When the reaction Zn-O + NH3 → Zn-NH2 + H-O of one molecule with one Zn-O bond in Zn2SiO4 with an amorphous structure (at one 2.01 Å bond picked for a low transition state and for a low product, with the attacked Zn bonded to 4 O, and the leaving O to 1 Si and 2 Zn at angles of 94° and 143° to the bond, with the molecule beside it, before it reacts) is calculated with r2SCAN+rVV10 (remark: a learned potential made the glass; other bonds change too), the q_Bader(attacked Zn) is 1.38 e, the q_Bader(leaving O) is -1.49 e, the AIM charge on the nitrogen atom from the reactant molecule is -1.28 e and the Bader charge of the transferred hydrogen is 0.50 e.